Crystal & Space group & Case & Functional & Remark & Result & measured \\
\hline
NaInSe2 & R-3m & (10-14) surface & DFT-r2SCAN & - & ionization energy 5.42 eV & - \\
Fe7 Ge1 & No. 123 & - & DFT-r2SCAN & - & bulk modulus 155 GPa & - \\
Pt3 Sm4 Zn1 & No. 25 & - & DFT-r2SCAN & - & volume 23.6 Å³/atom & - \\
Nb1 Se2 Tl1 & No. 187 & - & r2SCAN+DMFT at 600 K with a fixed double counting, paramagnetic & - & paramagnet's gap by DMFT 0.0 eV; mass enhancement by DMFT 1.04; instantaneous local moment by DMFT 1.684 μB; lasting local moment by DMFT 0.08 μB & - \\
Lu2 O4 Sr1 & No. 62 & - & DFT-HSE06 & - & computed least direct gap 5.30 eV & - \\
Bi2 O3 & No. 114 & - & r2SCAN+rVV10 & - & density 9.25 g/cm³; energy above competing phases 13 meV/atom; cohesive energy 4.06 eV/atom & density = 9.14 g/cm³ (β, tetragonal); Bi2 O3 (P21/c): cohesive energy = 1735.6 kJ/mol (298 K, enthalpy of atomisation at 298.15 K) \\
Cd1 Cl3 Li1 & No. 11 & - & DFT-r2SCAN & - & net moment 0.00 μB/atom & - \\
Ga4 Sb2 Sn1 Te1 & No. 121 & light: sun, lifetime: 1, gap: HSE06, bands: semilocal, shift: 0.08 & HSE06, with r2SCAN's spin-orbit correction and a shift set by hand & with an input set by hand & computed band gap in the cell 0.55 eV & - \\
TiV5 & C2/m & - & DFT-PBEsol & - & energy of formation 0.04 eV/atom & - \\
Fe1 Ga10 La2 & No. 139 & - & DFT-r2SCAN & - & net moment 0.00 μB/atom & - \\
Cr1 Li1 O6 Si2 & No. 15 & - & r2SCAN+U & - & energy of formation -2.85 eV/atom & - \\
Cr1 Cu6 O8 & No. 225 & - & r2SCAN+DMFT at 600 K, paramagnetic & - & largest instantaneous local moment along one axis by DMFT 2.28 μB; paramagnet's largest lasting local moment along one axis by DMFT 2.00 μB; gap of the paramagnet by DMFT 1.45 eV & - \\
CsLiSO$_{3}$·2H$_{2}$O & No. 8 & - & DFT-r2SCAN & - & density 2.79 g/cm³; energy above competing phases 45 meV/atom; cohesive energy 3.87 eV/atom & - \\
Cl6 Cs2 Cu1 Mn1 & No. 12 & - & DFT-HSE06 & - & computed least direct gap 1.92 eV & - \\
Sn3 Sr1 & No. 139 & - & the RPA on two polymorphs (on r2SCAN's orbitals) & - & energy above the other structure by the RPA -14 meV per atom & - \\
Mn2 Pb1 Rh1 & No. 119 & - & PBEsol+DMFT at 600 K with a fixed double counting & - & magnetic ions' share of the states at the poorer edge of the gap by DMFT, taken as 0 if there is no gap or a wide band sets it 0.00 %; mean lasting moment of the Mn atoms by DMFT 3.67 μB & - \\